DFT results

Within r²SCAN+rVV10, the etch step *Hf + *OH + HF(g) + NH3(g) → *Hf-F + H2O(g) + NH3(g) (HF turning OH into H2O, with NH3 as the proton's relay) on hydroxylated m-HfO2(001) (7.6 bridging OH nm⁻²) (1.06 nm² cell) (remark: the saddle covers only a later part of the step) is found to have a hafnium-fluorine distance in the transition-state geometry, for the bond that forms of 2.01 Å, a nitrogen-hydrogen distance in the transition-state geometry, for the bond that forms of 1.03 Å, an oxygen-hydrogen distance in the transition-state geometry, for the bond that forms of 1.19 Å, an interatomic F-H distance in the activated complex (bond cleaved by the reaction) of 1.83 Å, an interatomic N-H distance in the activated complex (bond cleaved by the reaction) of 1.33 Å and an O–Hf distance at the saddle point, shorter of two bonds broken by the reaction of 2.17 Å.